First-principles data

With PBEsol on rescaled r2SCAN geometries, we obtain for the H-N pair (interstitial H and interstitial N) in Cu [Fm-3m] (108-site supercell, 3.57 Å apart, sharing 1 host neighbour, H beside 6 Cu, N beside 6 Cu) (remark: not checked against measurements) a pair binding energy (positive when binding is favorable) of -0.030 eV.